First-principles data

r2SCAN gives arsenic substituting for selenium in a sheet of ZrSeTe (1 in 12) (remark: doubtful) a work function of 5.44 eV.
HSE06 gives a (11-20)-oriented HfAuIn surface [P-6m2, No. 187] (9.3 Å film) a work function of 4.46 eV.
r2SCAN predicts that a (11-20)-oriented Hf₄GaSnN₂ surface [P-6m2, No. 187] (4.8 Å film) has a work function of 3.47 eV.
LDA gives a (1 1 0)-oriented half-Heusler HfRhAs surface [F-43m, No. 216] (12.7 Å film) a work function of 4.25 eV.
PBEsol gives a (11-20)-oriented Ti₆GaC surface [R-3, No. 148] (3.9 Å film) a work function of 3.59 eV.
r2SCAN gives a (0 1 0)-oriented FeNi₅ surface [Cmmm, No. 65] (15.6 Å film) a work function of 4.66 eV.
r2SCAN predicts that a (1 0 0)-oriented Mg₄CuZn surface [I422, No. 97] (9.8 Å film) has a work function of 3.60 eV.
r2SCAN predicts that a (11-20)-oriented TiV₂NiSi₂ surface [R-3m, No. 166] (7.4 Å film) has a work function of 4.01 eV.
PBEsol gives a (11-20)-oriented hcp nickel surface [P6₃/mmc, No. 194] (6.1 Å film) a work function of 4.68 eV. As measured, Ni (fcc, Fm-3m) has a work function of 5 eV (photoelectric).
WC gives a (1 0 0)-oriented LaOsGe₃ surface [I4mm, No. 107] (8.8 Å film) a work function of 4.09 eV.
HSE06 predicts that the (100) surface of Sc2Cu2In [P4/mbm] (7.1 Å film) has a work function of 3.52 eV.
r2SCAN predicts that a (1 0 0)-oriented Cu₂PS₄ surface [I-42m, No. 121] (13.3 Å film) has a work function of 6.02 eV.